orthorhombic Ca2 Rh1 (space group Pnma)
functional: r2SCAN meta-GGA
mean atomic volume: 25.0 A^3/atom

Sr3Tl (space group P4/mmm), on the lattice of Sr3Al
functional: DFT-LDA
Hill-averaged shear modulus G_H: 12.15 GPa
Young's modulus (Voigt–Reuss–Hill average): 31.89 GPa
C11: 48.10 GPa
C12: 15.50 GPa
C13: 25.16 GPa
C33: 29.95 GPa